First-principles data

[r²SCAN+D4] Ge2I2Se (R-3m, #166): volumetric mass density = 5.30 g/cm^3